Q: What does r2SCAN+rVV10 give for Pca2₁ ZrO₂ with Y on 9.38% and V on 9.38% of the cation sites (zero external stress, single Zr₂₆Y₃V₃O₆₄ SQS cell, lowest-lying free (unconstrained) switching path found, 32-f.u. cell) (remark: not checked against measurements; the polar phase is strongly distorted; the path passes a structure below both polar states)?
A: The switching barrier is 12.5 meV per formula unit.

Q: What does DFT-r2SCAN give for magnesium difluoride (No. 136) (rutile-type structure, shear on (110) along [001], other stresses relaxed)?
A: The strain energy (at 1.4% shear strain) is 0.4 meV/atom, the strain energy (at 3.5% shear strain) is 2.4 meV/atom, the strain energy (at 7% shear strain) is 9.6 meV/atom, the strain energy (at 10.5% shear strain) is 21.4 meV/atom, the strain energy (at 14% shear strain) is 37.7 meV/atom and the strain energy (at 17.5% shear strain) is 58.1 meV/atom.

Q: What does r2SCAN+rVV10 give for a shorted capacitor of tetragonal (P4mm) PbTiO3 (001) between Al(001) electrodes (16 cation planes thick, ending in TiO2 below and PbO above, fcc Al strained to fit the film, abrupt single-domain model, polarized away from the top interface, at the interface that the polarization points away from) (remark: not checked against measurements; an electrode reconstructed)?
A: The areal density of contacts from the film's O to the electrode's Al is 6.6 per nm², the shortest length of contacts from the film's O to the electrode's Al is 1.75 Å, the mean length of contacts from the film's O to the electrode's Al is 1.75 Å, the areal density of contacts from the film's Pb to the electrode's Al is 6.6 per nm², the shortest length of contacts from the film's Pb to the electrode's Al is 3.14 Å and the mean length of contacts from the film's Pb to the electrode's Al is 3.14 Å.

Q: What does LAK on r2SCAN geometries give for an O atom (bonded to 1 Ga and 3 Zn at 1.94 to 2.05 Å) in amorphous indium gallium zinc oxide with an atomic ratio of In:Ga:Zn = 2:1:3 (pristine structure from quench run 5) (remark: such values missed their lab check; a learned potential made the glass)?
A: The quadrupole coupling C_Q of ¹⁷O is -2.16 MHz.

Task: estimate the DFT-HSE06 result for iridium on the zinc site (Ir_Zn) in wurtzite zinc monoxide (spin state with total moment 0 μB for defect charge +3 and 1 μB for defect charge +2) (remark: such energies were too low in their lab check).
Answer: vertical emission energy if radiative (electron capture at charge +3) 0.62 eV and vertical photoionization energy (hole release from charge +3) 1.93 eV

Task: estimate the B3LYP-D4/C-PCM result for TS2 of the aqueous Zr(OH)₃-OZr(OH)₃ + F⁻ reaction (Zr–O cleavage, cluster model of ZrO₂) (6 further explicit waters, etchant at 1 mol/L, a path on which the metal first binds the new group; at this point: Zr-O breaks).
Answer: Zr-O distance (bond to the leaving group) 3.246 Å and magnitude of the imaginary frequency 104 cm-1

Task: estimate the DD-RSH-CAM result for fluorine at an interstitial site (Fᵢ) in Al₃InP₄ (No. 215) (alloy with an ordered atomic arrangement).
Answer: distance from the F atom to its nearest neighbour, P (charge +1) 1.72 Å and distance from the F atom to its nearest neighbour, Al (charge -1) 2.07 Å

Q: What does binary-encounter-Bethe (BEB) theory on G0W0 levels//ωB97X-D3(BJ) give for gaseous MoO2H2 (name: dihydridodioxomolybdenum) (remark: not checked against measurements)?
A: The total electron-impact ionization cross section at 15 eV is 0.666 Å², the total electron-impact ionization cross section at 20 eV is 2.56 Å², the total electron-impact ionization cross section at 30 eV is 5.12 Å², the total electron-impact ionization cross section at 50 eV is 7.37 Å², the total electron-impact ionization cross section at 70 eV is 8.10 Å² and the total electron-impact ionization cross section at 100 eV is 8.18 Å².

Q: What does r2SCAN+rVV10 give for a single Co adatom on the Ru_0.75Au_0.25 top layer of Ru(0001) (remark: this method missed its lab check on metal adatoms; the slab's magnetism may be an artefact; the added element's arrangement is assumed)?
A: The adsorption energy from the free atom (negative if bound) is -3.968 eV.

Task: estimate the r2SCAN+rVV10//rev-vdW-DF2 result for IrCl3 adsorbed on Si-terminated IrSi(011) (axes b < a < c) precovered with 3.8 N(CH3)2 per nm² (periodic surface cell of 1.57 square nanometres) (remark: the same calculation in rev-vdW-DF2 missed its lab check on clean surfaces; the layer rearranges into a higher form than its reference, and a lower one may exist; an adsorbed state may be short-lived; it may split as it lands; a bond is so stretched that an adsorbate may be little more than its pieces).
Answer: change in adsorption energy from the clean surface (positive if weaker) 0.55 eV

Task: estimate the HISS result for a Si dangling bond (backed by two Si and one Ge, a centre of the Pb family) with added S near the interface of SiO₂/Si₀.₇₅Ge₀.₂₅(001) interface with the Si₀.₇₅Ge₀.₂₅ strained to Si (distance from interface 1 into the Si₀.₇₅Ge₀.₂₅: 0.9 Å) (remark: one site in one model; shallow levels aren't counted; a lower structure may be missing; the passivant also bonds to other atoms; the defect moves or rebonds away from this site).
Answer: stable charge with the Fermi level at the VBM of Si0.75Ge0.25 1 e and stable charge with the Fermi level at the CBM of Si0.75Ge0.25 -1 e

Q: What does DFT-r2SCAN give for an O atom (bonded to 1 In and 3 Zn; 3.46 Å from the defect) at interstitial H (charge -1; as a hydroxyl; nearest metals Zn at 2.4 Å, In at 2.5 Å, Zn at 2.6 Å, Zn at 3.0 Å and In at 3.0 Å) in amorphous indium gallium zinc oxide with an atomic ratio of In:Ga:Zn = 2:1:2 (remark: such values missed their lab check; a learned potential made the glass; it may ionize in a larger cell; metals trap two of the electrons, and in HSE06 such forms are almost never as stable as charge +1; includes a lasting rearrangement of the glass)?
A: The quadrupole coupling C_Q of ¹⁷O is -1.76 MHz and the field-gradient asymmetry η is 0.24.

Q: What does PBE0-D3(BJ)//ωB97X-D3(BJ) give for gaseous CoCp(CO)(thf) (name: carbonyl(cyclopentadienyl)(tetrahydrofuran)cobalt) (remark: not checked against measurements; a ground state's spin is unsure)?
A: The vertical ionization energy is 6.35 eV, the adiabatic ionization energy is 5.86 eV and the adiabatic electron affinity (the anion is in loosely held pieces) is 0.72 eV.

Task: estimate the r2SCAN on HSE06 geometries result for a pair made of calcium on the aluminum site and copper at an interstitial site (Ca_Al–Cuᵢ) in sapphire (aluminum(III) oxide) (charge +1, spin 1/2, about C1 symmetry, nucleus: Ca with 6 O at 2.06 to 2.31 Å, part of the defect, 3.86 Å from the atom with the most spin).
Answer: quadrupole coupling eQVzz/h of ⁴³Ca -4.14 MHz and net spin on the atom (in its Voronoi cell) 0.002 electrons

Task: estimate the r2SCAN on HSE06 geometries result for Cd on Ga's site next to Mn on Ga's site in wurtzite GaN (P63mc) (charge -1, spin 2, about Cs symmetry, nucleus: Mn with 4 N at 1.87 to 2.01 Å, part of the defect and with the most spin) (remark: not checked against measurements).
Answer: quadrupole coupling eQVzz/h of ⁵⁵Mn -26.6 MHz

Task: estimate the DFT-PBEsol result for Mo_3 on clean Si(100)-p(2×2) with buckled dimers (most favorable adsorption geometry found, cluster unreacted with the surface) (remark: the same calculation in r2SCAN+rVV10 missed its lab check; may include a change of the surface itself; an atom lies within the surface; the intact adatom is only metastable; rests on an intact structure that is metastable against reacting with the surface).
Answer: binding energy per atom against isolated adatoms (positive if bound) 0.13 eV and energy to detach one atom as an isolated adatom 0.58 eV